| formula | case | theory | remark | ⁷¹Ga C_Q [MHz] | asymmetry parameter of the nuclear quadrupole interaction |
|---|---|---|---|---|---|
| InGaZnO4 (amorphous) | Ga atom (bonded to 5 O; to 4 O without the defect; 3.83 Å from the defect) at an O vacancy (charge +2; the missing O was bonded to 2 Ga and 1 Zn; nearest metals Zn at 1.8 Å, Ga at 2.2 Å, Ga at 2.3 Å, Zn at 2.9 Å and Zn at 3.4 Å) | r2SCAN | such values missed their lab check; a learned potential made the glass; the sign means little, as η is near 1 | 16.7 | 0.91 |